Simulation summary

PBEsol ΔSCF on r2SCAN+rVV10 geometries run on bare Cu(111) surface, surface Cu atom (bonded to 9 Cu, and to Sb of the adsorbate; level with the adsorbate-free surface's top heavy atom; one of 2 alike) beside intact adsorbed Sb(NMe2)3, coverage 1.14 per nm² (remark: its lab check passed, but had no case like this) finished: Cu 2p3/2 core-level binding energy (CLBE, Fermi-level reference, aligned to one measured peak) = 932.78 eV, ΔE_B(Cu 2p3/2) relative to the substrate line = -0.03 eV
r2SCAN+rVV10 run on slab model of the monoclinic Hf0.5Zr0.5O2 (-111) surface (P21/c, free-standing, 6 cation layers), Hf and Zr in alternate planes, 2×1 cell, bare, doped with 2 Y for Hf and 1 O vacancy per 88 Å² cell, dopants in the outermost cation layer (remark: this method missed its lab check) finished: energy of segregation from the film centre (negative if exothermic) = -1.234 eV per Y